When the protolysis of Nb(N(CH$_{3}$)$_{2}$)5 by HI in the gas phase, giving Nb(N(CH$_{3}$)$_{2}$)4I and HN(CH$_{3}$)$_{2}$ is calculated with ωB97X-D3(BJ), the Nb–I internuclear separation for the new bond in the first-listed product is 2.85 Å, the Mayer bond order of the first product's new niobium–iodine bond is 1.06, the q_Nb (Hirshfeld, product 1) is 0.80 e, the H-N distance (new bond, second product) is 1.01 Å and the BO_Mayer(H–N) of the new bond in product 2 is 0.98.